Task: estimate the LDA result for Ba3PtAu2As3 (space group R32).
Answer: density of states within about 0.4 eV of the Fermi level 0.286 states/eV per atom

Q: What does vdW-DF2 give for iron monosilicide (space group Pm-3m)?
A: The density of states within about 0.4 eV of the Fermi level is 0.506 states/eV per atom.